{"compound": "Mg2Sc3Cu", "space_group": "P4/mmm, No. 123", "method": "DFT-HSE06", "density of states within about 0.2 eV of the Fermi level [states/eV per atom]": 0.494}
{"compound": "Cu3Si", "system": "(0001) film, about 8 Å thick, with Ag for the outermost Cu", "method": "DFT-r2SCAN", "remark": "doubtful", "density of states within about 0.2 eV of the Fermi level [states/eV per atom]": 0.387}
{"compound": "La5CoAu2", "space_group": "Pbam", "system": "(100) surface, 4.5 Å film", "method": "DFT-r2SCAN", "density of states within about 0.2 eV of the Fermi level [states/eV per atom]": 1.291}
{"compound": "Zr3PdAu2Zn3", "space_group": "P-62m", "system": "(10-10) surface, 19.3 Å film", "method": "vdW-DF3-opt1", "density of states within about 0.2 eV of the Fermi level [states/eV per atom]": 0.795}
{"compound": "Y6Sb5Se(010) slab", "space_group": "C2/m, No. 12", "system": "thickness t = 12.8 Å", "method": "DFT-r2SCAN", "density of states within about 0.2 eV of the Fermi level [states/eV per atom]": 0.286}
{"compound": "RuCuAl3", "space_group": "I4mm, No. 107", "method": "DFT-r2SCAN", "density of states within about 0.2 eV of the Fermi level [states/eV per atom]": 0.228}
{"compound": "Sc3Te4(001) slab", "space_group": "C2/m, No. 12", "system": "thickness t = 12.6 Å", "method": "DFT-r2SCAN", "density of states within about 0.2 eV of the Fermi level [states/eV per atom]": 0.523}
{"compound": "MgLaIrSi2(100) slab", "space_group": "I-4m2, No. 119", "system": "thickness t = 8.2 Å", "method": "DFT-r2SCAN", "density of states within about 0.2 eV of the Fermi level [states/eV per atom]": 0.620}
{"compound": "Ru3Ir(10-10) slab", "space_group": "P6_3/mmc, No. 194", "system": "thickness t = 9.3 Å", "method": "HISS", "remark": "doubtful", "density of states within about 0.2 eV of the Fermi level [states/eV per atom]": 0.791}
{"compound": "ZrNb2Mo", "space_group": "P4/mmm", "method": "BLYP", "density of states within about 0.2 eV of the Fermi level [states/eV per atom]": 1.162, "mean Fermi velocity [10⁵ m/s]": 4.399}
{"compound": "Nb6Mo5Co(001) slab", "space_group": "Immm, No. 71", "system": "thickness t = 13.5 Å", "method": "DFT-HSE06", "density of states within about 0.2 eV of the Fermi level [states/eV per atom]": 0.603}
{"compound": "BaGa2Ge2", "space_group": "Cmcm, No. 63", "method": "DFT-HSE06", "density of states within about 0.2 eV of the Fermi level [states/eV per atom]": 0.098}
{"compound": "Ba2SnBi2(001) slab", "space_group": "Immm, No. 71", "system": "thickness t = 15.3 Å", "method": "DFT-r2SCAN", "density of states within about 0.2 eV of the Fermi level [states/eV per atom]": 0.548}
{"compound": "PtCu2(101) slab", "space_group": "I4_1/amd, No. 141", "system": "thickness t = 10.9 Å", "method": "r2SCAN+SOC", "density of states within about 0.2 eV of the Fermi level [states/eV per atom]": 0.538}
{"compound": "ScHfIr2", "system": "(100) film, about 9 Å thick ({110} on the underlying cubic axes)", "method": "DFT-HSE06", "density of states within about 0.2 eV of the Fermi level [states/eV per atom]": 0.479}
{"compound": "Au3CuGa2", "space_group": "Pmmn", "system": "(001) surface, 10.8 Å film", "method": "DFT-PBEsol", "density of states within about 0.2 eV of the Fermi level [states/eV per atom]": 0.324}
{"compound": "ZrCoBC", "system": "(100) thin film, approximately 10 Å thick, indexed in the ordered unit cell, with Pt on the outermost Co sites", "method": "DFT-r2SCAN", "density of states within about 0.2 eV of the Fermi level [states/eV per atom]": 0.341}
{"compound": "TiMnSb(11-20) slab", "space_group": "P6_3/mmc, No. 194", "system": "thickness t = 4.5 Å", "method": "DFT (LDA)", "remark": "doubtful", "density of states within about 0.2 eV of the Fermi level [states/eV per atom]": 0.892, "spin polarisation near the Fermi level [%]": -28.98, "largest spin moment on one atom [μB]": 3.479}
{"compound": "Sc6AgTe2(10-10) slab", "space_group": "P-62m, No. 189", "system": "thickness t = 20.2 Å", "method": "DFT-HSE06", "density of states within about 0.2 eV of the Fermi level [states/eV per atom]": 0.744}
{"compound": "La3NTeSe", "space_group": "P21/m", "system": "(110) surface, 11.4 Å film", "method": "DFT-HSE06", "density of states within about 0.2 eV of the Fermi level [states/eV per atom]": 0.433}
{"compound": "Mg2LaPt", "space_group": "Cmcm, No. 63", "method": "r2SCAN+SOC", "density of states within about 0.2 eV of the Fermi level [states/eV per atom]": 0.505}
{"compound": "Co3Ag2Cu2", "space_group": "I4mm", "system": "(100) surface, 6.6 Å film", "method": "BLYP", "density of states within about 0.2 eV of the Fermi level [states/eV per atom]": 0.918, "spin polarisation near the Fermi level [%]": -67.67, "largest spin moment on one atom [μB]": 1.867}
{"compound": "YPd2ZnGa2", "space_group": "P-3m1", "method": "HISS", "density of states within about 0.2 eV of the Fermi level [states/eV per atom]": 0.343}
{"compound": "LaNi2SbN", "space_group": "Cmcm, No. 63", "method": "DFT-r2SCAN", "density of states within about 0.2 eV of the Fermi level [states/eV per atom]": 0.643}
{"compound": "Zr6N5O(010) slab", "space_group": "C2/m, No. 12", "system": "thickness t = 9.7 Å", "method": "DFT-r2SCAN", "density of states within about 0.2 eV of the Fermi level [states/eV per atom]": 0.515}
{"compound": "LaPdSi", "space_group": "P63/mmc", "system": "(11-20) surface, 4.2 Å film", "method": "DFT-r2SCAN", "density of states within about 0.2 eV of the Fermi level [states/eV per atom]": 1.092}
{"compound": "TaMnGe", "space_group": "P-62m", "system": "(10-10) surface, 22.2 Å film", "method": "DFT-r2SCAN", "density of states within about 0.2 eV of the Fermi level [states/eV per atom]": 0.489, "spin polarisation near the Fermi level [%]": 3.26, "largest spin moment on one atom [μB]": 3.909}
{"compound": "Mn3Au4(110) slab", "space_group": "I4/mmm, No. 139", "system": "thickness t = 11.7 Å", "method": "AM05", "remark": "not the ground state", "density of states within about 0.2 eV of the Fermi level [states/eV per atom]": 0.619, "spin polarisation near the Fermi level [%]": -44.87, "largest spin moment on one atom [μB]": 4.156}
{"compound": "CuZn8(110) slab", "space_group": "I4/mmm, No. 139", "system": "thickness t = 11.4 Å", "method": "HSE12s", "remark": "doubtful", "density of states within about 0.2 eV of the Fermi level [states/eV per atom]": 0.282}
{"compound": "Y2Sb(100) slab", "space_group": "P4/nmm, No. 129", "system": "thickness t = 11.0 Å", "method": "DFT-HSE06", "density of states within about 0.2 eV of the Fermi level [states/eV per atom]": 0.860}
{"compound": "Zr2MoSi6(001) slab", "space_group": "C222, No. 21", "system": "thickness t = 20.0 Å", "method": "DFT-HSE06", "density of states within about 0.2 eV of the Fermi level [states/eV per atom]": 0.282}
{"compound": "ZrTaRu(110) slab", "space_group": "I4mm, No. 107", "system": "thickness t = 11.3 Å", "method": "DFT-HSE06", "density of states within about 0.2 eV of the Fermi level [states/eV per atom]": 0.610}